Simulation summary

Dissolved Ag in TaC (Fm-3m) (rich limits set by the pure elements or spontaneous vacancies, ignoring other compounds) was studied in optB86b-vdW on r2SCAN geometries (remark: the same calculation in r2SCAN missed its lab check), where its Ta-rich equilibrium activation enthalpy of diffusion via V_Ta, with its most stable site as the zero of energy equals 7.69 eV, its equilibrium activation energy for diffusion by the C vacancy mechanism, relative to its most stable site (Ta-rich limit) equals 3.48 eV, its equilibrium activation energy for diffusion by the Ta vacancy mechanism, relative to its most stable site (C-rich limit) equals 7.09 eV and its C-rich equilibrium activation enthalpy of diffusion via V_C, with its most stable site as the zero of energy equals 5.27 eV. An O atom (bonded to 1 Zn at 1.93 Å and 2 In at 2.02 to 2.10 Å; 6.3 Å into the amorphous In3GaZn2O8 from the interface) in a stack of Al2O3 on In3GaZn2O8 (both amorphous) was studied in r2SCAN ΔSCF on HSE06 geometries (remark: atoms' shifts narrowly missed their lab check; one small model of the interface), where its ΔEB(O 1s) referenced to the average line position inside the a-In3GaZn2O8 layer equals -0.40 eV. The Ti interstitial in monoclinic hafnium oxide (P21/c, monoclinic) (charge +3, spin 1/2, about C1 symmetry, nucleus: O with 1 Ti at 1.97 Å and 3 Hf at 2.14 to 2.23 Å, 1.97 Å from the atom with the most spin) was studied in r2SCAN on HSE06 geometries (remark: in a test radical the isotropic part was over 25% off the all-electron value), where its a_iso(¹⁷O) equals -0.31 MHz and its ¹⁷O dipolar hyperfine coupling T (A∥ = a_iso + 2T) equals -3.92 MHz. breakdown of SiH(CH3)3 already adsorbed on iridium (111) into SiH(CH3)2* and CH3* was studied in r2SCAN+rVV10//rev-vdW-DF2 (remark: the same calculation in rev-vdW-DF2 missed its lab check; it probably has a faster way to split), where its barrier height from the adsorbed reactant to the transition state equals 1.01 eV and its TS energy vs. gas-phase reactant equals 0.45 eV. The reaction Si2H6(g) → SiH3* + SiH3* (dissociative adsorption) at two bonded surface atoms (bare Ge and bare Ge) on Si(110) surface with all other surface sites capped by H (in-plane supercell area 1.25 nm²) was studied in HSE06-D3(BJ)//r2SCAN+rVV10 with a CCSD(T) cluster correction (remark: r2SCAN+rVV10 missed its lab check on barriers), where its forward reaction barrier from the adsorbed state equals 0.89 eV, its transition state energy with respect to the isolated reactants equals 0.44 eV, its barrier for the reverse reaction equals 2.72 eV and its energetic span δE, max(Ej − Ei) with state j after state i equals 0.89 eV. Within PBE0-D3(BJ), the gas-phase reaction ReCp(CO)2(PEt3) → ReCp(CO)(PEt3) + CO is found to have an initial-state Re-C bond length for the ligand that is lost of 1.887 Å, a total Wiberg-Mayer bond index to the leaving ligand of 1.27, a relaxed force constant of the breaking bond of 426 N/m, a Q_Bader(L), L = leaving ligand, reactant geometry of -0.42 e and a De (frozen fragment geometries) of 373 kJ mol⁻¹. Cl on N's site in wurtzite AlN (P63mc) (charge -1, spin 1/2, about Cs symmetry, nucleus: Al with 3 N at 1.88 to 1.97 Å and 1 Cl at 2.36 Å, 2.94 Å from the atom with the most spin, mean of 2 alike) was studied in r2SCAN on HSE06 geometries, where its aluminum-27 nuclear quadrupole coupling eQV_zz/h equals 7.91 MHz and its atomic spin population (Voronoi partitioning) equals 0.132 electrons. the S + Ga system (two neutral atoms in free space) (Φ = V/VC, with VC the bare-nucleus Coulomb repulsion, lowest electronic state found) was studied in scalar-relativistic r2SCAN (remark: not checked against measurements), where its interatomic screening function at 0.5 Å separation equals 0.0680, its interatomic screening function at 0.6 Å separation equals 0.0453, its interatomic screening function at 0.7 Å separation equals 0.0296, its interatomic screening function at 0.8 Å separation equals 0.0199, its interatomic screening function at 0.9 Å separation equals 0.0139 and its interatomic screening function at 1 Å separation equals 0.00985. Within a collision-limit estimate on ωB97M(2)//PBE0-D3(BJ), the gas-phase reaction P(NiPr2)3 → P(NiPr2)2 + NiPr2 (remark: not checked against measurements) is found to have an upper-bound log10 k(p→∞) at 200 °C, with k in s⁻¹ of -4.9, an upper-bound log10 k(p→∞) at 300 °C, with k in s⁻¹ of -0.2 and an upper-bound log10 k(p→∞) at 400 °C, with k in s⁻¹ of 3.1. Within PBEsol, the band of the umbrella of CH3 bonded to C (one mode per cell) at the reacting site after the step O-H* + Si(nPr)(OMe)3 → O-Si(nPr)(OMe)2* + MeOH on alpha-cristobalite SiO2 (101) surface carrying 4.9 × 10¹⁴ single silanols/cm² (1.6 nm² per periodic cell) (remark: such values missed their lab check in r2SCAN+rVV10; the product may have lower forms) is found to have a ν̃_harm of 1339 cm^-1. gaseous PbCl3 (name: lead trichloride) was studied in ωB97M-V//ωB97X-D3(BJ), where its change in cation energy upon geometry optimization from the neutral structure equals -0.87 eV and its energy of the relaxed anion relative to the anion at the neutral geometry equals -0.61 eV. Within optB88-vdW//rev-vdW-DF2, Rh(cod)Cp adsorbed on Rh(111) (cod: 1,5-cyclooctadiene) (remark: the same calculation in rev-vdW-DF2 missed its lab check on binding energies) is found to have a harmonic Gibbs free energy of adsorption at 10 Pa and 200 °C of -0.15 eV, a harmonic Gibbs free energy of adsorption at 10 Pa and 300 °C of 0.13 eV and a harmonic Gibbs free energy of adsorption at 10 Pa and 400 °C of 0.40 eV. the Σ21 (4-21)[11-2] symmetric tilt grain boundary in fluorite CoSi2 was studied in RPBE (remark: not checked against measurements; may include another fault beside the boundary; a lower structure may exist; may depend on the cell's size), where its work of separation per unit area equals 2.53 J/m2. Within r²SCAN, an O atom (bonded to 2 In and 2 Ga; 3.84 Å from the defect) at interstitial H (charge -1; as a hydroxyl; nearest metals Zn at 2.6 Å, Zn at 2.7 Å, In at 2.7 Å, In at 2.9 Å and Zn at 3.4 Å) in amorphous form of InGaZnO4 (remark: not checked against measurements; a learned potential made the glass; it may ionize in a larger cell; metals trap two of the electrons, and in HSE06 such forms are almost never as stable as charge +1; without the cell's charged background, about 0.2 eV higher per unit of positive charge; with the core hole its sign may differ) is found to have an initial-state oxygen 1s core-electron binding energy minus its mean value in the film without defects of -0.35 eV and an initial-state contribution to the O 1s binding energy shift, referenced to the same atom with no defect present of 0.00 eV. thermal ALD of IrSi on Si-terminated IrSi(011) (b < a < c setting) using sequential Ir(CH2CHCH2)(CO)3, Si2Cl6 and H2 pulses (doses: 10 Pa for 2 s then 100 Pa for 10 s then 100 Pa for 10 s, with 5 s purges) was studied in a mean-field microkinetic model on rev-vdW-DF2 (worse than guessing on published processes) (remark: this model missed its lab check; growth from the precursor alone may be false; the model has no sink for the precursor's carbon, so any that stays limits growth; no growth of IrSi; that may be false, as this functional puts deposition too far uphill), where its net per-cycle Ir growth at 100 °C equals 0.00 atoms/nm² and its net per-cycle Si growth at 100 °C equals 0.00 atoms/nm². A Ga atom (bonded to 5 O; 2.38 Å from the defect) at an O vacancy (charge +2; the missing O was bonded to 4 In; nearest metals In at 2.4 Å, Ga at 2.4 Å, In at 2.6 Å, In at 2.7 Å and In at 2.7 Å) in amorphous mixed oxide of indium, gallium and zinc in the atomic proportions 3:1:1 was studied in r²SCAN (remark: such values missed their lab check; a learned potential made the glass; the structure isn't a minimum in HSE06), where its ⁷¹Ga quadrupolar coupling constant C_Q equals 10.4 MHz and its quadrupole asymmetry parameter η equals 0.70. A vacant Zn site paired with Si incorporated on the Zn sublattice in zinc oxide (ZnO) (charge +2, spin 1, about Cs symmetry, nucleus: Zn with 4 O at 1.93 to 2.01 Å, 2.01 Å from the atom with the most spin, mean of 2 alike) was studied in PBEsol on HSE06 geometries (remark: the isotropic part lacks core polarization), where its ⁶⁷Zn Fermi contact parameter a equals -7.55 MHz and its axial hyperfine parameter b(⁶⁷Zn) (where A∥ = a + 2b) equals 1.16 MHz. the gas-phase dissociative ionization e⁻ + Mo(tBu)F5 → Mo(tBu)F4⁺ (as loosely held pieces) + F + 2 e⁻ was studied in ωB97M-V//ωB97X-D3(BJ) (remark: not checked against measurements), where its thermochemical reaction threshold ΔE(0 K) equals 11.09 eV. Within LAK on r2SCAN geometries, an O atom (bonded to 3 Ga at 1.85 to 2.06 Å) in amorphous form of Ga2O3 (defect-free, melt-quenched sample 1) (remark: such values missed their lab check; a learned potential made the glass) is found to have a C_Q(¹⁷O) of 4.99 MHz. Within PBE0-D3(BJ) on r2SCAN+rVV10 geometries, the reaction Si-O + HCl → Si-Cl + H-O of one molecule with one Si-O bond in organosilicate glass (SiCOH) with CH3/Si = 1/3 (Si30C10O55H30 model) (one site chosen for a low-lying TS, d(Si–O) = 1.62 Å, ∠Si–O–Si = 122°, 4 O on the attacked Si, 2 Si on the leaving O) (remark: the same calculation in r2SCAN+rVV10 missed its lab check on reaction energies; the glass is a bond-switching model) is found to have an energy change on reaction, starting from the free gas and the gas-free glass (negative when favoured) of 0.19 eV. Within r2SCAN+rVV10, vacancy-compensated Y-doped Pca2₁ Hf0.5Zr0.5O2, Y on 12.5% of cation sites and vacancies on 3.12% of O sites ((001) growth plane, +2% biaxial strain, disorder represented by a single quasi-random Hf14Zr14Y4O62 supercell) is found to have an average effective coordination number of O of 3.3 and an average first-shell bond length of O of 2.155 Å. Within r²SCAN, an In atom (with a share of the trapped electrons; neighbours O at 2.11, 2.15 and 2.20 Å; nearest metal Ga at 2.62 Å; 1.71 Å from the defect) at an O vacancy (charge 0; the missing O was bonded to 2 In and 1 Ga; nearest metals Ga at 1.5 Å, In at 1.7 Å, In at 2.7 Å, Ga at 3.1 Å and Ga at 3.2 Å) in amorphous oxide of In and Ga in the atomic ratio 1:1 (remark: a learned potential made the glass) is found to have a Δns in the atomic sphere relative to the same atom without the defect of 0.14. the second transition state in the aqueous cleavage of the Si-N bond of SiF2-NH in the ring SiF2NH(SiH2NH)2 (a cluster model of silicon nitride) by acid hydrolysis with H3O⁺ (3 further explicit waters, etchant at 1 mol/L, associative path; at this point: H transfer) was studied in ωB97M-V/SMD//B3LYP-D4, where its WBI of the Si–N bond to the leaving group equals 0.71, its IAO atomic charge at the Si centre equals 1.89 e and its IAO atomic charge on the departing N atom equals -1.18 e. adsorbed SiI3CH3 on Si-terminated tetragonal WSi2(112) was studied in r2SCAN+rVV10//rev-vdW-DF2 (remark: the same calculation in rev-vdW-DF2 missed its lab check), where its E_ads (negative if bound) equals -0.80 eV and its formation energy with CH4(g), SiH4(g), HI(g) and H2(g) as reference species equals -2.83 eV.